[r²SCAN] AlLa3O9Sc2 [C2/c]: net spin moment = 0.00 μ_B/atom
[r²SCAN] MnInGaAlO6 [P3m1]: net magnetization μ₀M with unconstrained spin directions = 0.00 T, net magnetization per magnetic atom after relaxation of the spin directions = 0.00 μ_B
[HSE] C16S2Te [P1]: calculated E_g^dir = 0.07 eV
[r2SCAN+U] MnO4SiV [Pnma]: crystallographic density D_x = 4.13 g/cc
[r2SCAN+U] ZnMnO2 [Pna21]: heat of formation = -1.83 eV per atom
[r2SCAN+rVV10] BaC2W [Cmce]: net spin moment = 0.00 μ_B/atom
[GGA-PBEsol] ZrTa3Fe7Co [P3m1]: site magnetic moment (max.) = 1.27 μ_B, μ_0M = 0.10 T, magnitude of the spin polarisation of the Fermi-level density of states = 2 %, energy by which FM order is favored over the best competing order = -18 meV per magnetic atom
[a learned potential, on a structure that the potential relaxed and DFT didn't] BiSe2 [C2/m]: MLIP-relaxed volume (no DFT relaxation) = 29.30 Å3/atom, E_f (MLIP energy and geometry, not DFT-relaxed) = -0.166 eV per atom, MLP-predicted formation energy with respect to competing phases for a structure relaxed by the MLP only, without DFT = 99 meV atom⁻¹
[r²SCAN] Co3GaGe2Zr3(11-20) slab [P-62m]: surface energy = 2.29 J m-2
[r²SCAN] CrGa4Ge [C2/m]: V/N = 18.5 Å3/atom
[r²SCAN] MgScHfTiO6 [R3]: net spin moment = 0.00 μ_B/atom
[r²SCAN] Co4Ga [I4/m]: crystallographic density D_x = 8.91 g/cc, decomposition energy (negative if stable) = 44 meV atom⁻¹, atomization energy per atom = 4.38 eV per atom, total DOS at the Fermi energy = 0.68 per eV per atom
[r²SCAN] NaSrCd2GeBi [P21/m]: rigidity modulus = 19 GPa, modulus of elasticity in tension = 48 GPa
[r²SCAN] GeO8Si3 [Cc]: heat of formation = -2.69 eV per atom
[r²SCAN] Ba3N4Zn3 [C2/m]: calculated electronic band gap = 1.19 eV
[r2SCAN+DMFT at 600 K with U = 6.2 eV and a fixed double counting] Fe2Rh [P-3m1], u: 6.2, double counting: fixed, bands: r2scan, kelvin: 600: relative DMFT spectral weight of the magnetic ions at the poorer gap edge (taken as 0 for no gap or a gap set by a wide band) = 0.00 %
[PBEsol+DMFT at 600 K, paramagnetic] As2Ba3O5Sc2V2 [I4/mmm], double counting: following, bands: pbesol, kelvin: 600: E_g (DMFT, paramagnetic) = 0.0 eV, long-time μ_loc (DMFT) = 1.74 μ_B, DMFT instantaneous local magnetic moment = 2.46 μ_B
[r²SCAN] AlCu2Mn2Ni [C2/m]: B_0 = 129 GPa
[r²SCAN] CNbV2 [Cmcm]: crystallographic density D_x = 7.25 g/cc, decomposition energy (negative if stable) = 27 meV atom⁻¹, atomization energy per atom = 6.27 eV per atom, total DOS at the Fermi energy = 0.43 per eV per atom
[r²SCAN] KGeSe3 [Cc]: crystallographic density D_x = 3.71 g/cc, atomization energy per atom = 3.16 eV per atom
[HSE06+D3] InSe2Tl [I4/mcm]: heat of formation = -0.62 eV per atom
[r2SCAN+rVV10] AsSnTe [P-3m1]: V/N = 28.6 Å3/atom
[r²SCAN] CuLaN2Zr [P21/m]: crystallographic density D_x = 7.47 g/cc, decomposition energy (negative if stable) = 59 meV atom⁻¹, atomization energy per atom = 5.97 eV per atom, total DOS at the Fermi energy = 0.24 per eV per atom
[r²SCAN] FeGeMn2 [Cmcm]: heat of formation = -0.10 eV per atom
[G0W0 from r2SCAN] GaSe2Tl [I4/mcm], start: r²SCAN: lowest direct QP gap from one-shot GW starting from r2SCAN = 1.46 eV, offset of the smallest direct gap above the band gap in G0W0 starting from r2SCAN = 0.00 eV
[r²SCAN] Au2O6Ru [C2/m]: crystallographic density D_x = 6.02 g/cc, decomposition energy (negative if stable) = 90 meV atom⁻¹, atomization energy per atom = 3.75 eV per atom, total DOS at the Fermi energy = 0.24 per eV per atom
[r2SCAN+rVV10] AlCrFeScTe6 [P21]: V/N = 30.0 Å3/atom
[diffusion Monte Carlo on cohesion (with LDA's fixed nodes)] PO2F [P21]: diffusion Monte Carlo cohesive energy = 4.84 eV per atom
[HSE] AgO [P21/c]: calculated E_g^dir = 1.35 eV, crystallographic density D_x = 7.35 g/cc; vs experiment: density 7.44 g/cm³ (293 K)
[r2SCAN+rVV10] Ge4As2S [R-3m]: rigidity modulus = 47 GPa, modulus of elasticity in tension = 114 GPa
[r²SCAN] ScF3 [Pm-3m]: heat of formation = -4.26 eV per atom; vs experiment: formation enthalpy -380 kcal/mol (298 K)
[r²SCAN] FeGe3Ni2(301) slab [Pnma]: surface energy = 1.43 J m-2